{"formula": "La3ScSb3", "sg": "I4/mmm", "xc": "r2SCAN+rVV10", "remark": "the magnetic order is undecided", "magnetic moment per atom [μ_B/atom]": 0.00}
{"formula": "NaLiBeF4", "sg": "R-3", "xc": "r²SCAN", "magnetic moment per atom [μ_B/atom]": 0.00}
{"formula": "Mg3In2N", "sg": "P-3m1", "xc": "r²SCAN", "magnetic moment per atom [μ_B/atom]": 0.00}
{"formula": "LuZrSb", "sg": "I4/mmm", "xc": "r2SCAN+rVV10", "magnetic moment per atom [μ_B/atom]": 0.00}